{"formula": "AuInI4", "sg": "R-3m", "xc": "PBE+D3(BJ)", "density of states within about 0.4 eV of the Fermi level [states/eV per atom]": 0.802}
{"formula": "hexagonal close-packed Sn", "xc": "DFT (LDA)", "density of states within about 0.4 eV of the Fermi level [states/eV per atom]": 0.566}
{"formula": "VSeTe", "sg": "P3m1", "xc": "DFT (LDA)", "density of states within about 0.4 eV of the Fermi level [states/eV per atom]": 0.749, "spin polarisation near the Fermi level [%]": -15.68, "largest spin moment on one atom [μB]": 0.673}
{"formula": "rhombohedral Bi", "xc": "DFT (LDA)", "remark": "doubtful", "density of states within about 0.4 eV of the Fermi level [states/eV per atom]": 0.182}
{"formula": "ordered Zr0.5Ti0.5SnTe4", "sg": "P2/m", "xc": "DFT-PBEsol", "density of states within about 0.4 eV of the Fermi level [states/eV per atom]": 0.559}
{"formula": "ordered Pt2Ge0.5Si0.5", "sg": "Pmmn", "xc": "DFT-r2SCAN", "density of states within about 0.4 eV of the Fermi level [states/eV per atom]": 0.381}
{"formula": "NbW3S8", "sg": "P-6m2", "case": "-2% uniaxial strain along [0001]", "xc": "GFN1-xTB (tight binding)", "density of states within about 0.4 eV of the Fermi level [states/eV per atom]": 0.259, "energy relative to the unstrained cell [meV/atom]": 2.028, "uniaxial stress, positive in tension [GPa]": -1.965}
{"formula": "Ca3MnReSe7", "sg": "I4mm", "xc": "DFT (LDA)", "density of states within about 0.4 eV of the Fermi level [states/eV per atom]": 0.552, "spin polarisation near the Fermi level [%]": -5.52, "largest spin moment on one atom [μB]": 3.267}